DFT results

compound; symmetry; case; theory; result
LuOF; P4/nmm; -; DFT-r2SCAN; "density 8.92 g/cm³; energy above competing phases 113 meV/atom; cohesive energy 6.72 eV/atom"
MoMnKCl₆; Pmc2₁; -; r2SCAN+U+rVV10; net moment 0.00 μB/atom
SnAuLa; Pnma; -; DFT-r2SCAN; "shear modulus 33 GPa; Young's modulus 83 GPa"
LiEuH3; Pm-3m; -; DFT-PBE; energy of formation -0.52 eV/atom
InBi; P4/nmm; -; r2SCAN+rVV10; "density 8.82 g/cm³; energy above competing phases 12 meV/atom; cohesive energy 2.62 eV/atom; states at Fermi level 0.23 per eV per atom"
Fe5O8; F-43m; -; r2SCAN+U; net moment 1.08 μB/atom
Cs3TlAt2I2; Fm-3m; -; HSEsol; energy of formation -1.33 eV/atom
Ba2Cu2ThSe5; C2/m; -; rev-vdW-DF2; energy of formation -1.49 eV/atom
Al₂ScYO₆; C2/c; spin polarisation off; DFT-PBE; energy of formation -3.29 eV/atom
CrAgRb₂F₆; Fm3̄m; -; r2SCAN+U; net moment 0.00 μB/atom
RhLaGe; Pnma; -; DFT-r2SCAN; "shear modulus 49.5 GPa; Young's modulus 128 GPa"
Eu₂SrCl₆; Immm; -; r2SCAN+U, with Eu²⁺ and U = 5 eV; "position of the lowest empty 4f level by r2SCAN+U 12.0 eV; position of the highest filled 4f level by r2SCAN+U 1.6 eV"